At the PET-MAD-S 1.6 (machine-learned potential) level, Pd6CuAg2Zn3 [P-1] shows a polycrystalline shear wave velocity of 1.947 km s⁻¹ and an elastic-constant Debye temperature TD of 266.7 K.